First-principles data

crystal	symmetry	case	method	remark	result
beta1-Cu3Al(1 1 0) surface	-	6.2 Å thick film	PBE	-	calculated band gap 0.0 eV
Ti3Nb3Al2C4	P-3m1	-	SevenNet-l3i5 (machine-learned potential)	-	C44 78.63 GPa; Poisson's ratio (Voigt–Reuss–Hill average) 0.288
Hf3Si3N8	R3, No. 146	neutral H in an interstitial position (H_i), 28 atoms per supercell	PBEsol	-	maximum change in position of a host atom 0.295 Å
ordered Sc0.5Al0.5N	P3m1, No. 156	neutral Sc-on-Al antisite (ScAl), 36-atom simulation cell, with respect to the elemental phases	WC	doubtful: it includes the strain energy of another functional's geometry	defect formation enthalpy ΔH_f -1.0 eV